Simulation summary

At the r²SCAN+rVV10 level, cubic Si (111) with a NaCl-type LuN (100) overlayer, fit 2 shows a minimum distance across the interface d_min of 1.81 Å.

According to r²SCAN+rVV10, tetragonal ZnF₂ (100) with a bcc Mo (110) overlayer, fit 3 has a minimum distance across the interface d_min of 2.10 Å and a potential step due to the interface dipole of -1.26 eV.

According to r²SCAN+rVV10, Pm-3n Nb3Ge(111) on R-3m CsICl2(01-12) has a minimum distance across the interface d_min of 2.49 Å and a potential step due to the interface dipole of -2.02 eV.

According to r²SCAN+rVV10, orthorhombic FeP₂ (010) with a tetragonal Mo₅Si₃ (101) overlayer has a minimum distance across the interface d_min of 2.35 Å and a potential step due to the interface dipole of -0.722 eV.

At the r²SCAN+rVV10 level, tetragonal BaO₂ (001) with a trigonal Co₂AlSi₂ (01-11) overlayer shows a minimum distance across the interface d_min of 1.63 Å and a potential step due to the interface dipole of 0.0580 eV.

According to r²SCAN+rVV10, TiSi2-type RuAl₂ (111) with a NaCl-type TbTe (100) overlayer has a minimum distance across the interface d_min of 2.81 Å and a potential step due to the interface dipole of -1.06 eV.

According to r²SCAN+rVV10, rhombohedral KErS₂ (10-14) with a cubic TiN (100) overlayer has a minimum distance across the interface d_min of 2.46 Å and a potential step due to the interface dipole of 0.156 eV.

At the r²SCAN+rVV10 level, tetragonal Si₃Ge (110) [diamond structure (100)] with a hexagonal InGaO₃ (0001) overlayer shows a minimum distance across the interface d_min of 1.60 Å.

At the r²SCAN+rVV10 level, orthorhombic PbZrO₃ (100) with a tetragonal Ta₂Ni (101) overlayer shows a minimum distance across the interface d_min of 1.93 Å and a potential step due to the interface dipole of 0.985 eV.

According to r²SCAN+rVV10, monoclinic Y₂SiO₅ (10-1) with an orthorhombic BaAg₂ (011) overlayer has a minimum distance across the interface d_min of 2.59 Å and a potential step due to the interface dipole of -0.973 eV.

At the r²SCAN+rVV10 level, vacancy-ordered double perovskite Cs₂ZrCl₆ (111) with a fcc Au (111) overlayer shows a minimum distance across the interface d_min of 3.24 Å and a potential step due to the interface dipole of 0.844 eV.

According to r²SCAN+rVV10, tetragonal CuGaS₂ (101) with an α-Ti₃SiC₂ (0001) overlayer has a minimum distance across the interface d_min of 2.35 Å and a potential step due to the interface dipole of -0.165 eV.